DFT results

rev-vdW-DF2//r2SCAN+rVV10 predicts that the reaction Mo(NtBu)2(NMe2)2 → Mo(NtBu)2(NMe2)* + NMe2* (Mo(NtBu)2(NMe2)2 = bis(tert-butylimido)bis(dimethylamido)molybdenum) at a full inhibitor layer of 3-hexyne (bound by hexyne → C6H9* + ½ H2; 3.4 per nm²) on clean W(110) surface (1.48 nm² cell) (remark: not checked against measurements; a higher saddle may lie on the way; its electronic state is in doubt) has an activation energy Ea referenced to the adsorbed state of 4.12 eV.
DD-RSH-CAM predicts that B at the Se position in zinc-blende ZnSe (space group F4̄3m) has a nearest-neighbour distance dNN of B (neighbour: Zn), charge -2 of 2.03 Å and an off-center displacement of B (charge state -2) of 0.08 Å.